At the r2SCAN level, VTaCN [P-6m2] shows a basal-plane ρ_e-ph at room temperature of 32.78 μΩ·cm, a ρ_c (phonon-limited, 300 K) of 14.12 μΩ·cm, an electron-phonon coupling constant λ of 0.757 and a conduction-electron mean free path at room temperature of 4.222 nm.
According to r2SCAN, Sc3AgAl3Ge2 [P-62m] has a basal-plane ρ_e-ph at room temperature of 45.83 μΩ·cm, a ρ_c (phonon-limited, 300 K) of 91.27 μΩ·cm, an electron-phonon coupling constant λ of 0.508 and a conduction-electron mean free path at room temperature of 4.061 nm.
At the r2SCAN level, Ti4GaSnN2 [P-6m2] shows a basal-plane ρ_e-ph at room temperature of 21.77 μΩ·cm, a ρ_c (phonon-limited, 300 K) of 48.73 μΩ·cm, an electron-phonon coupling constant λ of 0.421 and a conduction-electron mean free path at room temperature of 5.870 nm.
At the r2SCAN level, BaZnCu [P-6m2] shows a basal-plane ρ_e-ph at room temperature of 22.36 μΩ·cm, a ρ_c (phonon-limited, 300 K) of 33.47 μΩ·cm, an electron-phonon coupling constant λ of 0.502 and a conduction-electron mean free path at room temperature of 6.266 nm.
At the r2SCAN level, Nb4VC2N3 [P-6m2] shows a basal-plane ρ_e-ph at room temperature of 35.31 μΩ·cm, a ρ_c (phonon-limited, 300 K) of 474.6 μΩ·cm, an electron-phonon coupling constant λ of 0.565 and a conduction-electron mean free path at room temperature of 3.517 nm.
According to r2SCAN, LaCu4Ag2 [I4/mmm] has a basal-plane ρ_e-ph at room temperature of 50.96 μΩ·cm, a ρ_c (phonon-limited, 300 K) of 59.54 μΩ·cm, an electron-phonon coupling constant λ of 1.061 and a conduction-electron mean free path at room temperature of 2.381 nm.
According to r2SCAN, CaZn2Al [R-3m] (at the lattice parameters of CaCu2Al) has a basal-plane ρ_e-ph at room temperature of 14.04 μΩ·cm, a ρ_c (phonon-limited, 300 K) of 31.94 μΩ·cm, an electron-phonon coupling constant λ of 0.561 and a conduction-electron mean free path at room temperature of 6.990 nm.
At the r2SCAN level, ZrNbGaC [P-6m2] shows a basal-plane ρ_e-ph at room temperature of 44.42 μΩ·cm, a ρ_c (phonon-limited, 300 K) of 72.67 μΩ·cm, an electron-phonon coupling constant λ of 0.477 and a conduction-electron mean free path at room temperature of 4.962 nm.
According to r2SCAN, Ir5LiAl4 [P4/mmm] has a basal-plane ρ_e-ph at room temperature of 2.746 μΩ·cm, a ρ_c (phonon-limited, 300 K) of 3.627 μΩ·cm, an electron-phonon coupling constant λ of 0.129 and a conduction-electron mean free path at room temperature of 52.14 nm.
At the r2SCAN level, Hf2SnN [R3m] shows a basal-plane ρ_e-ph at room temperature of 13.99 μΩ·cm, a ρ_c (phonon-limited, 300 K) of 49.75 μΩ·cm, an electron-phonon coupling constant λ of 0.476 and a conduction-electron mean free path at room temperature of 7.249 nm.
According to r2SCAN, Ti2HfMo2 [R-3m] has a basal-plane ρ_e-ph at room temperature of 74.23 μΩ·cm, a ρ_c (phonon-limited, 300 K) of 40.06 μΩ·cm, an electron-phonon coupling constant λ of 0.824 and a conduction-electron mean free path at room temperature of 2.318 nm.
According to r2SCAN, LaAu2Zn3 [P6/mmm] (at the lattice parameters of LaRh2Zn3) has a basal-plane ρ_e-ph at room temperature of 35.95 μΩ·cm, a ρ_c (phonon-limited, 300 K) of 16.98 μΩ·cm, an electron-phonon coupling constant λ of 1.001 and a conduction-electron mean free path at room temperature of 4.958 nm.